[PBEsol] N5Ti4V in R-3m, #166: volume = 9.1 A^3/atom